Simulation summary

amorphous In-Ga oxide (In:Ga = 1:2), In atom (with a share of the trapped electrons; neighbours O at 2.12, 2.15, 2.18 and 2.62 Å; nearest metal In at 2.72 Å; 2.85 Å from the defect) at interstitial H (charge -1; as a hydroxyl; nearest metals Ga at 2.4 Å, In at 2.5 Å, In at 2.8 Å, Ga at 2.9 Å and Ga at 3.0 Å); HSE06 ΔSCF on r2SCAN geometries (remark: not checked against measurements; a learned potential made the glass; it may ionize in a larger cell; metals trap two of the electrons, and in HSE06 such forms are almost never as stable as charge +1; without the cell's charged background, about 0.2 eV higher per unit of positive charge); In 3d BE shift vs. mean In BE of the defect-free film: -0.90 eV
formation of the MoCl3⁺/O⁻ ion pair in electron collisions with free MoOCl3 molecules; CCSD(T)//ωB97X-D3(BJ) (remark: not checked against measurements; some of this molecule's thresholds have a large triples correction); reaction threshold energy from thermochemistry at 0 K: 13.73 eV
bcc Mo(110) / Sc-terminated C15 Al2Sc(111) junction, bottom-up layer order, 14:4 surface-cell ratio, up to 1.9% applied strain, close-packed rows parallel; DFT (r2SCAN) (remark: an idealized interface); interlayer separation at the Mo/Al2Sc interface, Mo underneath: 2.22 Å; shortest Mo–Al bond across the interface of lower Mo and upper Al2Sc: 2.61 Å; shortest Mo–Sc bond across the interface of lower Mo and upper Al2Sc: 2.50 Å
non-crystalline SiO2 of normal mass density from a bond-switching simulation, one N2 molecule, guest at the saddle point in one glass model's migration bottleneck, inside a ring with 10 Si and 10 O members, centred 2.62 Å from the nearest atom before gas insertion, tightest contact N to O 2.61 Å; r2SCAN+rVV10 (remark: the glass is a bond-switching model); highest harmonic vibrational wavenumber of the guest in the rigid glass: 2490 cm-1; harmonic vibrational frequency of the guest's 2nd highest mode with the glass atoms frozen: 260 cm-1; 3rd highest harmonic frequency from the guest-only partial Hessian: 230 cm-1; ω_harm of the guest (4th highest mode, fixed host): 160 cm-1; ω_harm of the guest (5th highest mode, fixed host): 90 cm-1
prereaction complex for WCl5(g) + Si(CH3)(OSiH3)3(g) → W(CH3)Cl4(g) + SiCl(OSiH3)3(g), doublet; second reactant: a molecular model of a methyl; surface modeled: a low-k organosilicate; r2SCAN-D4//ωB97X-D3(BJ) (remark: not checked against measurements; strong spin-orbit coupling is left out); enthalpy relative to the separated reactants at 298 K: -40.7 kJ mol⁻¹
product complex of the gas-phase reaction HfCpCl3 + Si(OCH3)(OSiH3)3 → Hf(OSi(OSiH3)3)Cl3 + cyclo[CH(CH3)CHCHCHCH], singlet; second reactant: a molecular model of a methoxy group; surface modeled: silica; ωB97X-D3(BJ); interatomic distance for the C-C bond made in the reaction: 1.53 Å; C–C Mayer bond order (bond formed in the reaction): 1.07
a-InGaZnO4 obtained at a quenching rate of 3 K ps⁻¹, Ga atom (neighbours O at 1.79, 1.84, 1.89 and 1.95 Å; H at 2.09 Å; nearest metal Ga at 2.90 Å; 2.09 Å from the defect) at interstitial H (charge 0; as H on metal; nearest metals Zn at 1.8 Å, Ga at 2.1 Å, Ga at 2.4 Å, Ga at 2.6 Å and Ga at 3.3 Å); LAK on r2SCAN geometries (remark: a learned potential made the glass; the structure isn't a minimum in HSE06; the isotropic part lacks core polarization; this form is never the stable one in HSE06); Fermi contact term of the ⁶⁹Ga nucleus: -97.0 MHz; smallest-magnitude principal value of the ⁶⁹Ga hyperfine tensor: -92.0 MHz; gallium-69 principal hyperfine parameter A of intermediate magnitude: -99.0 MHz; largest-magnitude principal value of the ⁶⁹Ga hyperfine tensor: -100 MHz
Cu→Al substitution (Cu in place of Al) at the Σ3 (111)[1-10] symmetric tilt GB in CsCl-structure RuAl, one impurity atom per 0.62 nm²; DFT-PBEsol (remark: not checked against measurements; the fracture surfaces are metastable); free-surface minus interface segregation energy per solute atom (Rice-Wang, negative = embrittling), with the most stable site on either fracture surface: -0.17 eV
adsorbate-free monoclinic WO3(001) surface, ordered monolayer of the alcohol C4H10O (R-OH → RO* + H*, R = butyl, H* on a surface anion); BEEF-vdW on rev-vdW-DF2 geometries (remark: not checked against measurements; a small difference, which magnifies errors; at one density or more, protons moved, so the layer isn't quite the equation's product); incremental reaction energy per added molecule (1.84 → 3.69 nm⁻², negative if exothermic): -1.1 eV
the aqueous cleavage of the Ge-Si bond of Ge(GeH3)(SiH3)(OH)-SiH3 (a cluster model of SiGe) by F⁻, 3 further explicit waters, etchant at 1 mol/L, direct path with no adduct; ωB97M-V/SMD//B3LYP-D4 (remark: this method missed its lab check); ΔG_RC relative to isolated reactants (T = 25 °C): 26.5 kJ mol⁻¹; G(intermediate) − G(separated reactants) at 25 °C (bond broken, new group on the center): 135.3 kJ mol⁻¹; ΔG of TS2 vs. separated reactants (H transfer, 25 °C): 139.9 kJ mol⁻¹; Gibbs free energy of the product complex relative to the separated reactants at 25 °C: 30.4 kJ mol⁻¹
reaction Rh(EtCp)* → Rh(cyclo[C(CHCH3)CHCHCHCH])* + H* on Rh(111) precovered with 4.0 N per nm², slab area 1.01 × 10⁻¹⁴ cm² per cell; RPBE//rev-vdW-DF2 (remark: this method puts whole depositions too far uphill); reaction energy at infinite separation of the adsorbed species: 0.82 eV
gas-phase reaction Mo(CO)5 + Si(OH)(NH2)3 → MoH(OSi(NH2)3)(CO)5, second reactant: a molecular model of a silanol on nitride; surface modeled: silicon nitride; ωB97M-V//ωB97X-D3(BJ) (remark: not checked against measurements); enthalpy of activation at 298 K (singlet pathway, from separated reactants): 76.6 kJ mol⁻¹